DFT results

Compound  Space group  System  Method  Result
tin cadmium sulfide SnCdS₂  P3̄m1, No. 164  -  DFT-PBEsol  V/N 22.2 A^3/atom
In₆Te₄Se₃S  P1, No. 1  -  PET-OMat-S (machine-learned potential)  Debye temperature Θ_D from the average sound velocity 185.3 K
rutile molybdenum dioxide(110) surface  P4₂/mnm, No. 136  slab thickness = 9.8 Å  DFT-r2SCAN  average distance from each atom to its closest neighbor 1.963 Å; vertical distance between the film's topmost and bottommost nuclei 8.905 Å; shortest interatomic distance 1.910 Å
intermetallic Mg₂Pd₉In  P4/mmm, No. 123  neutral antisite Mg on the Pd sublattice (Mg_Pd) (site 3 of 4), 24 atoms per supercell, pure elements as reference  DFT-r2SCAN  E_f -0.88 eV